First-principles data

r2SCAN predicts that Ta$_{2}$BS in P6$_{3}$/mmc, No. 194 has a magnetic moment per atom of 0.0 Bohr magnetons per atom.
r2SCAN predicts that Sc$_{2}$GeS in R$\bar{3}$m, No. 166 has an electrical resistivity due to phonon scattering at 300 K in the direction of highest conductivity (r²SCAN plus any spin-orbit coupling correction) of 24.34 μΩ cm.
r2SCAN gives Li2Si in R-3m a spin polarization P of the electric current (P < 0 for minority spin) of 0.00 %, a minimum plasma frequency over all directions of 2.43 eV, a largest principal value of the plasma frequency tensor of 4.78 eV, a ρλ product of 23.1 10⁻¹⁶ Ω m², a ρ$_{0λ}$ along the optimal transport axis of 17.5 10⁻¹⁶ Ω m² and a ρλ figure of merit along the least favorable axis of 65.8 10⁻¹⁶ Ω m².
r²SCANh gives CdAl$_{4}$P$_{4}$Se in Cm, No. 8 (remark: without LO-TO splitting) a top zone-centre optical mode of 465 cm⁻¹.
r²SCAN+rVV10 predicts that Bi4Sb3S in Pm has a magnetic moment per atom of 0.0 Bohr magnetons per atom.
r²SCAN, of the electrons alone, at long wavelengths gives NbFeSb (niobium iron antimonide) in F$\bar{4}$3m, No. 216 a refractive index of 4.682 and a birefringence of 0.000.
r2SCAN gives Bi$_{5}$Ru$_{2}$O$_{12}$ in C2/m, No. 12 a formation energy from the elements of -1.2 eV per atom.
r2SCAN gives Th$_{2}$SbN$_{2}$ in I4/mmm, No. 139 an incompressibility of 77 GPa.
r²SCAN, from the Fermi surface predicts that Y$_{6}$As$_{5}$ in C2/m, No. 12 has an average plasma frequency ω$_{p}$ of 2.42 eV.
an optimally tuned hybrid (PBE-based) gives Sr2Pb3O8 in C2/m a tuned short-range exact-exchange admixture of 19.4 % and a spread of the WF selected for tuning of 1.07 Å².
r2SCAN gives VPt8 in I4/mmm an incompressibility of 267 GPa.
r2SCAN predicts that Mg$_{2}$InSbO$_{6}$ in R3, No. 146 has a formation energy from the elements of -2.2 eV per atom.